Simulation summary

## (111)-oriented Ni₃Ga surface (Pm-3m, no. 221), d_slab = 6.2 Å
PET-OMat-S (machine-learned potential) results
surface energy per unit area: 1.65 J/m^2

## AgAuIn2O4 (P-6m2), (11-20) surface, 6.6 Å film
DFT-PBEsol results
surface energy per unit area: 0.90 J/m^2

## (0001)-oriented α2-Ti₃Ga surface, d_slab = 11.5 Å
DFT (LDA) results
remark: doubtful: it includes the strain energy of another functional's geometry
surface energy per unit area: 2.27 J/m^2

## (001)-oriented ordered Hf₀.₂Ti₀.₈N surface (Immm, no. 71), d_slab = 7.6 Å
PET-MAD-S 1.6 (machine-learned potential) results
surface energy per unit area: 3.06 J/m^2

## (001)-oriented tetragonal tungsten disilicide surface, d_slab = 7.8 Å
PW91 results
remark: doubtful: it includes the strain energy of another functional's geometry
surface energy per unit area: 2.37 J/m^2

## (010)-oriented BiSb₃Se₃Te₃ surface (Cm, no. 8), d_slab = 4.2 Å
PBE+D3(BJ) results
remark: doubtful: it includes the strain energy of another functional's geometry
surface energy per unit area: 0.45 J/m^2

## SnSi2CGe2 (Imm2), (100) surface, 5.6 Å film
DFT-PBEsol results
surface energy per unit area: 1.16 J/m^2

## (100)-oriented PtCu₆ surface (C2/m, no. 12), d_slab = 8.6 Å
DFT-PBEsol results
remark: doubtful: it includes the strain energy of another functional's geometry
surface energy per unit area: 1.69 J/m^2

## (11-20)-oriented LiCrSSe surface (R3m, no. 160), d_slab = 5.4 Å
PET-OMat-S (machine-learned potential) results
surface energy per unit area: 0.83 J/m^2

## SiO2 (C2221), (110) surface, 4.3 Å film
non-SCC DFTB (tight binding) results
surface energy per unit area: 0.71 J/m^2
lab value: SiO2 (phase not stated): mean surface energy = 0.287 J/m²

## CrB-type ScSi (Cmcm), (001) surface, 5.5 Å film
PET-OMAD-S (machine-learned potential) results
surface energy per unit area: 1.59 J/m^2

## (010)-oriented FeNiB₂ surface (P2₁/m, no. 11), d_slab = 6.0 Å
DFT (LDA) results
remark: doubtful: it includes the strain energy of another functional's geometry
surface energy per unit area: 3.56 J/m^2

## (100)-oriented θ-aluminium oxide surface, d_slab = 17.4 Å
MS2 results
remark: doubtful: it includes the strain energy of another functional's geometry
surface energy per unit area: 0.77 J/m^2
lab value: Al2O3 (phase not stated): mean surface energy = 0.905 J/m² (polycrystal)

## WMo (Imma), (001) surface, 13.5 Å film
DFT-r2SCAN results
surface energy per unit area: 3.28 J/m^2

## InSb (indium(III) antimonide), (110) slab, d_slab = 14.1 Å
PET-OMAD-S (machine-learned potential) results
surface energy per unit area: 0.42 J/m^2

## (11-20)-oriented Ag₂In surface (R3m, no. 160), d_slab = 9.1 Å
revPBE+D3(BJ) results
remark: doubtful: it includes the strain energy of another functional's geometry
surface energy per unit area: 1.38 J/m^2